Simulation summary

According to r2SCAN, a nearest-neighbor Feᵢ–B_Si pair in diamond cubic silicon (space group Fd3̄m, No. 227) (charge 0, C3v symmetry, local vibrational mode: the 2nd highest of 2 found about its light atoms, 2-fold degenerate) (remark: further local modes may be missing) has a Δω_harm (¹¹B→¹⁰B at defect B) of 19.4 cm⁻¹. According to r2SCAN-D4//ωB97X-D3(BJ), the dissociative attachment process e + WF₅Cl → F⁻ + WF₄Cl in the gas phase (remark: not checked against measurements) has a thermochemical threshold at 0 K of 1.76 eV. At the r2SCAN level, indium phosphide (space group F4̄3m, No. 216) (in hydrostatic tension) shows a negative pressure −P at an average linear strain of 12% of 10.3 GPa, a negative pressure −P at an average linear strain of 14% of 10.4 GPa, a negative pressure −P at an average linear strain of 16% of 10.4 GPa and a negative pressure −P at an average linear strain of 18% of 10.1 GPa. At the B2GP-PLYP-D3(BJ)//ωB97X-D3(BJ) level, the gas-phase dissociation RuI(CO)2 → RuI(CO) + CO (remark: not checked against measurements; a ground state's spin is unsure) shows a BDE(0 K) of 2.37 eV. According to DD-r2SCAN + one-dimensional multiphonon theory with HSE06 coupling, a technetium atom occupying a hafnium lattice site in monoclinic HfO$_{2}$ (space group No. 14) (spin magnetic moments of 0 and 1 μB in charge states +3 and +2, respectively) (remark: the host also self-traps holes; the repulsion is overstated; depends on where the coupling is taken; such values missed their lab check badly, and real capture can be far faster) has a direct MPE hole capture cross section at 300 K (initial charge +2) of 5.2e-23 cm². According to HSE06-D3(BJ)//r2SCAN+rVV10, the reaction AlCl2* + F* + SiCl4(g) → AlCl3* + SiFCl3(g) at a top Al atom (originally bonded to 4 F and 2 O) on AlOF (amorphous) (in a rebuilt form of the surface, 1.39 nm² cell) (remark: not checked against measurements; a state may be metastable; one site of one small amorphous model) has an energy of reaction for ligand uptake of 0.19 eV. According to harmonic transition-state theory on rev-vdW-DF2, the reaction CH2C(C)CH* → CH2CC* + CH* on Al-terminated RuAl(100) precovered with 1.9 tmm per nm² (1.07 nm² cell, tmm: trimethylenemethane) (remark: this method missed its lab check on clean surfaces' barriers; the barrier may be far too high, as the path may not begin at the reactant's lowest pose) has a log10 of the forward rate constant in s⁻¹ at 200 °C of -0.5, a log10 of the forward rate constant in s⁻¹ at 300 °C of 1.9, a log10 of the forward rate constant in s⁻¹ at 400 °C of 3.7 and a 300 °C reverse rate constant per site at unit coverages, log10(k/s⁻¹) of 2.4. According to RPBE-D3//r2SCAN+rVV10, the MoO₂Cl₂/Si₀.₅Ge₀.₅(100) adsorption system, clean p(2×2) substrate with buckled dimers (coverage 0.82 per nm², intact) (remark: the same calculation in r2SCAN+rVV10 missed its lab check; one random arrangement of the alloy; at best metastable, as a reacted form is lower in r2SCAN+rVV10) has an E_ads (negative for stable adsorption) of -1.65 eV. At the B2GP-PLYP-D3(BJ)//ωB97X-D3(BJ) level, gaseous NHMe (name: methylaminyl radical) shows an adiabatic EA of 0.36 eV. At the r2SCAN level, the Σ19 (331) twin boundary in B20 CoSi (remark: not checked against measurements; r2SCAN probably overstates its magnetism; the boundary was relaxed in a higher electronic state) shows a work of decohesion to relaxed, pristine free surfaces of 3.14 J/m2. According to rev-vdW-DF2, SiCl₄ adsorbed on the clean Au(111) surface (coverage 0.86 per nm², intact) (remark: the same calculation in r2SCAN+rVV10 missed its lab check; the real surface's reconstruction is left out) has an E_ads (negative for stable adsorption) of -0.41 eV. At the a collision-limit estimate on CCSD(T)//PBE0-D3(BJ) with Lindemann falloff level, the gas-phase reaction Pt(PF3)4 → Pt(PF3)3 + PF3 (remark: not checked against measurements) shows a log10 of the upper limit to the rate constant in s⁻¹ at 300 °C in 100 Pa of N₂ of 6.7. According to r2SCAN-D4//PBE0-D3(BJ), the gas-phase reaction CoCp(CO)(NH3) → CoCp(NH3) + CO (remark: this method missed its lab check; a ground state's spin is unsure) has a DH_298 (bond dissociation enthalpy) of 161.5 kJ/mol. According to rev-vdW-DF2, Ru(Me-amd)2(CO)2 adsorbed on Ru(10-15) (Me-amd: N,N'-dimethylacetamidinate) (remark: this method missed its lab check; some starts fell apart, so it may be short-lived) has an adsorption energy (negative values indicate binding) of -5.67 eV and a formation energy w.r.t. Ru(s) + CH₄(g) + NH₃(g) + H₂O(g) + H₂(g) of 7.48 eV. At the transition-state theory on r2SCAN+rVV10 level, one Ar atom in borophosphosilicate glass (Si₂₈B₆P₄O₇₅, B:P:Si = 3:2:14) (at one cell's bottleneck, in a ring of 5 Si, 3 B, 2 P and 10 O atoms, centred 1.95 Å from the nearest atom of the undisturbed glass, closest contact Ar to B 2.56 Å) (remark: not checked against measurements; the glass is a bond-switching model; uncertain by an order of magnitude or more; a real film may be far more permeable) shows a decadic logarithm of the gas permeability coefficient in mol·m⁻¹·s⁻¹·Pa⁻¹ for that cell at infinite dilution and 25 °C of -33.7, a decadic logarithm of the gas permeability coefficient in mol·m⁻¹·s⁻¹·Pa⁻¹ for that cell at infinite dilution and 200 °C of -26.3, a decadic logarithm of the gas permeability coefficient in mol·m⁻¹·s⁻¹·Pa⁻¹ for that cell at infinite dilution and 400 °C of -22.6 and a decadic logarithm of the gas permeability coefficient in mol·m⁻¹·s⁻¹·Pa⁻¹ for that cell at infinite dilution and 900 °C of -18.8. At the ωB97X-D3(BJ) level, the gas-phase addition of SiH₄ to MoO₂Cl₂ to form Mo(SiH₃O)(OH)Cl₂ shows a Hirshfeld (stockholder) charge of molybdenum in the product of 0.78 e and a Hirshfeld (stockholder) charge of silicon in the product of 0.39 e. At the r2SCAN+rVV10//rev-vdW-DF2 level, Ta(C₂H₅)(CH₃)₃Cl(ads) → Ta(CH₃)₃Cl(ads) + C₂H₅(ads) on Al₃Ta(110) with Al termination (remark: the same calculation in rev-vdW-DF2 missed its lab check) shows a reaction barrier measured from the adsorbed reactant of 0.37 eV. At the DD-r2SCAN level, the point defect Cr_Ge in germanium-I (net spin 3 μB at charge -1 and 4 μB at charge -2) (remark: one charge would lose its carrier to a band; this level is far from its measurements; such values missed their lab check) shows a lattice relaxation energy in charge state -1, starting from the relaxed structure of charge state -2 of 0.10 eV, a Huang-Rhys parameter for charge state -1, from the relaxed geometry of charge state -2 of 8.9, an effective phonon frequency ħΩ for charge state -1 in the -1/-2 configuration coordinate diagram of 11 meV, a lattice relaxation energy in charge state -2, starting from the relaxed structure of charge state -1 of 0.08 eV, a Huang-Rhys parameter for charge state -2, from the relaxed geometry of charge state -1 of 9.2 and an effective phonon frequency ħΩ for charge state -2 in the -1/-2 configuration coordinate diagram of 9 meV. At the r2SCAN + T-matrix and Boltzmann transport level, Sn on Ga's site in β-Ga2O3 (space group C2/m) (octahedral Ga site, charge +1, no free-carrier scattering, 1e20 defects/cm³, averaged over directions) (remark: this method missed its lab check on dopants that give free carriers; the defect's scattering is probably a little low; probably a little high, from the phonon mesh) shows a relative decrease in lattice thermal conductivity κL at 300 K of 6.1 % and an extra thermal resistivity at T = 300 K of 3.5 m K/kW. At the r2SCAN level, vacancy-mediated migration of silicon in copper dialuminide (space group I4/mcm, No. 140) (on Al's site, paired with a vacancy of Al, rich limits set by the pure elements or spontaneous vacancies, ignoring other compounds) (remark: this method missed its lab check; an upper bound; diffusion in real samples may be far faster) shows an activation energy of diffusion with equilibrium vacancies, Cu-rich of 1.85 eV and an activation energy of diffusion with equilibrium vacancies, Al-rich of 2.09 eV. At the ωB97X-D3(BJ) level, gaseous Ta(NtBu)Br3 (name: tribromo(tert-butylimido)tantalum) shows a d(Ta–N) of 1.732 Å, a distance from the tantalum centre to a ligand bromine atom of 2.437 Å, a ∠Br–Ta–Br of 112 degrees, a smallest Br–Ta–N bond angle of 106 degrees and a largest bromine–tantalum–nitrogen bond angle of 107 degrees. According to ωB97M-V//ωB97X-D3(BJ), gaseous Nb(SH)5 (name: pentakis(sulfanyl)niobium) has a cation energy change on optimisation from the neutral molecule's geometry (cation isomerises) of -0.95 eV and a ΔE for anion relaxation from the neutral equilibrium structure of -0.77 eV. At the HSE06 level, a nearest-neighbor N_C–B_C pair in 4H-silicon carbide (space group P6₃mc, No. 186) (4H polytype, charge +1, spin 1/2, on the hexagonal site of C and the quasi-cubic site of C, about C1 symmetry, nucleus: Si with 3 C at 1.87 to 1.91 Å and 1 B at 1.98 Å, 1.98 Å from the atom with the most spin) (remark: the isotropic part lacks core polarization) shows a weakest principal silicon-29 hyperfine coupling of 11.3 MHz, a median-magnitude eigenvalue of A(²⁹Si) of 13.4 MHz and a largest-magnitude principal value of the ²⁹Si hyperfine tensor of -22.9 MHz. At the PBEsol on rescaled r2SCAN geometries level, an unsupported (112) film with a thickness of 0.68 nm, made of niobium arsenide (space group I4₁md, No. 109) (6 atomic layers, unlike faces with the top one Nb-terminated) (remark: this method missed its lab check on elements' work functions) shows a mean work function φ (upper and lower surfaces) of 4.22 eV. According to ωB97M-V//r2SCAN+rVV10, acetylacetone (enol) adsorbed on bare α-MoO3(010) (coverage 0.77 per nm², intact) has an E_ads (negative for stable adsorption) of -0.46 eV. According to DD-r2SCAN, the point defect As_Ga in CuAu-type InGaAs₂ (an ordered alloy, in its lowest form at each charge) (remark: not checked against measurements) has a charge-state transition level (2+/1+) referenced to the VBM of 0.19 eV, a shift per unit pressure of the (+2/+1) defect level measured from the valence band edge, ET − EV of 6 meV/GPa and a pressure derivative of the (+2/+1) level depth below the conduction-band minimum of 93 meV/GPa. At the scalar-relativistic r2SCAN level, a two-atom system of uncharged Zr and Tl in free space (lowest electronic state found, relative to the separate atoms) (remark: not checked against measurements) shows an E_int at R = 0.35 Å of 10881.9 eV, an E_int at R = 0.4 Å of 7496.9 eV, an E_int at R = 0.45 Å of 5246.0 eV, an E_int at R = 0.5 Å of 3744.4 eV, an E_int at R = 0.6 Å of 2056.1 eV and an E_int at R = 0.7 Å of 1206.8 eV. According to transition-state theory on rev-vdW-DF2//r2SCAN+rVV10, the reaction Mo(CO)6 → Mo(CO)5* + CO at a full inhibitor layer of butyltrihydroxysilane (bound by Si(nBu)(OH)3 + NH2* → SiC4H11O3* + NH3; 3.4 per nm²), less one molecule per cell, on amorphous Si₃N₄ with surface densities of 4.3 NH₂ and 4.3 NH per nm² (1.16 nm² cell, gas at 10 Pa) (remark: not checked against measurements; from a constrained structure, not a true saddle; its edge-sharing tetrahedra may be unusually reactive; one patch of a glass that a learned potential made; the reference layer relaxed to a lower form; the slab has a lower form; with estimated vibrations) has a log10 of the first-order rate constant for reaction of the adsorbed species, in s⁻¹, at 250 °C of -4.1. At the r2SCAN ΔSCF level, a Ga atom (with a share of the trapped electrons; neighbours O at 1.87, 1.88 and 1.89 Å; nearest metal In at 2.70 Å; 1.62 Å from the defect) at an O vacancy (charge 0; the missing O was bonded to 2 In and 1 Ga; nearest metals Ga at 1.6 Å, In at 1.8 Å, In at 2.4 Å, Ga at 3.4 Å and In at 3.6 Å) in amorphous InGaZnO4 of low density (4.75 g/cm³) (remark: not checked against measurements; a learned potential made the glass) shows a ΔEB(Ga 2p) with respect to the pristine-film Ga average of -0.22 eV. According to transition-state theory on rev-vdW-DF2//r2SCAN+rVV10 (no better than guessing on published processes), the initial uptake of HfI4 with no inhibitor on bare TiN(100) versus amorphous SiO2 with 4.1 OH per nm² (precursor at 10 Pa) (remark: this method missed its lab check on sticking probabilities; first steps on ideal surfaces, not a film's selectivity; one patch of a glass that a learned potential made; the reference surface relaxed to a lower form; the slab has a lower form; this approach missed its lab check on selectivity; uptake on TiN(100) may be too high) has a log10 of the uptake rate on TiN(100) over that on SiO₂ at 150 °C of 0.0, a log10 of the uptake rate on TiN(100) over that on SiO₂ at 250 °C of 0.0 and a log10 of the uptake rate on TiN(100) over that on SiO₂ at 350 °C of 0.2. At the HSE06 level, oxygen vacancy near the a-HfO₂/a-InGaZnO₄ interface (2.8 Å into the amorphous InGaZnO4 from interface 2, at a site bonded to 1 Ga + 2 In + 1 Zn) (remark: one site in one model; the defect moves or rebonds away from this site) shows a M_tot (spin) for charge state +2 of 0.00 μ_B and a min. Ga-In distance across vacancy (charge state +2) of 3.19 Å. At the HISS level, an O vacancy with added NH near the interface of amorphous SiO2 on amorphous InGaZnO4 (model 2) (3.2 Å into the amorphous InGaZnO4 from interface 1) (remark: one site in one model; the passivant doesn't stay bonded at the defect; not checked against measurements) shows a dissociation energy into the defect plus a free NH radical (positive if bound), charge 0 conserved of 5.31 eV and an energy needed to detach the bound NH as a free radical when the Fermi level lies at the conduction band minimum (CBM) of amorphous InGaZnO₄ of 5.31 eV.